First-principles data

BaSrTiTe2Se2 (space group P21) / PBE0+SOC / calculated band gap 2.89 eV
Pb2SnGeP4 (space group I-4) / r²SCAN / wavenumber of the lowest-lying optical phonon at the Brillouin zone centre (negative if imaginary) 42.36 cm^-1
Pd2B (space group I4/mcm) / r²SCAN+rVV10 / enthalpy of formation -0.10 eV/atom
Ti2CO (space group I41/amd) / HISS (remark: without LO-TO splitting) / highest-frequency Γ mode without LO–TO splitting 734 cm^-1
ordered AlP0.5As0.5 (space group R-3m), +0.8% (0001) biaxial strain / HSE06 / calculated band gap 0.00 eV
YCuGa5 (space group P4/mmm) / HSE06 / wavenumber of the lowest-lying optical phonon at the Brillouin zone centre (negative if imaginary) 71.25 cm^-1
CaAgSeI (space group R-3m) / SevenNet-0+D3(BJ) (machine-learned potential) / volume per atom 28.2 Å³ per atom
CaMg2AsSb (space group P3m1) / TASK / calculated min. direct gap 2.764 eV